According to GGA-PBEsol, hexagonal O$_6$TiZr$_5$ (space group P$\bar{6}$, no. 174) (remark: doubtful: it includes the strain energy of another functional's geometry) has a mixing enthalpy with respect to P$\bar{6}$2m TiO and P$\bar{6}$2m ZrO of 20.48 meV/atom.